DFT results

the aqueous conversion of [Cu(NH3)2(H2O)4]³⁺ (octahedral, triplet) to [Cu(NH3)2(H2O)4]³⁺ (octahedral, singlet); PBE0-D3(BJ)/SMD//B3LYP-D4 with no outer waters (remark: not checked against measurements); standard Gibbs energy change at 25 °C 15.2 kJ/mol
the aqueous conversion of [Zr(C2H4NO2)(OH)(H2O)4]²⁺ (pentagonal bipyramidal, singlet, ligand bound by 1 O on N and 1 carbonyl O, protonated at amide N) to [Zr(C2H4NO2)(OH)(H2O)5]²⁺ (dodecahedral, singlet, ligand bound by 1 O on N and 1 carbonyl O, protonated at amide N), balanced by liquid water; ligand, in any protonation state: acetohydroxamate; LC-ωPBE-D3(BJ)/SMD//B3LYP-D4 with no outer waters (remark: not checked against measurements); standard Gibbs energy change at 25 °C 25.6 kJ/mol
the aqueous conversion of [Ta(C5H8NO4)(OH)4(H2O)] (octahedral, singlet, ligand bound by 1 carboxyl O, protonated at amine N) to [Ta(C5H8NO4)(OH)4] (octahedral, singlet, ligand bound by 2 carboxyl O, protonated at amine N), balanced by liquid water; ligand, in any protonation state: L-glutamate; r2SCAN-D4/SMD//B3LYP-D4 with no outer waters (remark: not checked against measurements); standard Gibbs energy change at 25 °C -14.8 kJ/mol
aqueous conversion of [Cu(NH3)3(H2O)3]³⁺ (octahedral, singlet) to [Cu(NH3)3(H2O)3]³⁺ (octahedral, triplet); ωB97M-V/SMD//B3LYP-D4 with no outer waters (remark: not checked against measurements); standard Gibbs energy change at 25 °C 4.0 kJ/mol